Simulation summary

compound & symmetry & case & functional & result \\
\hline
In$_{4}$BN$_{4}$Sb & R3m, #160 & - & TASK & density of states within about 0.2 eV of the Fermi level 0.106 states/eV per atom \\
BaRu$_{2}$Ga$_{5}$ & Immm, #71 & +1% biaxial strain in the (001) plane & LDA & density of states within about 0.2 eV of the Fermi level 0.511 states/eV per atom \\
HfV$_{2}$CrC$_{4}$ & R3m, #160 & - & EV93 & density of states within about 0.2 eV of the Fermi level 0.463 states/eV per atom; spin polarisation near the Fermi level 9.46 %; largest spin moment on one atom 1.687 μB \\
face-centered cubic gold & - & -1.2% uniaxial strain along [110] & HSE06 & density of states within about 0.2 eV of the Fermi level 0.230 states/eV per atom; mean Fermi velocity 16.66 10⁵ m/s \\